Computed values

| formula | case | functional | remark | electronic energy of the singlet relative to the septet [eV] |
|---|---|---|---|---|
| gaseous Mo(MeCp)⁻ | septet, anion of: (methylcyclopentadienyl)molybdenum | r2SCAN-D4//ωB97X-D3(BJ) | the singlet is spin-contaminated, so the true gap may differ much | 0.86 |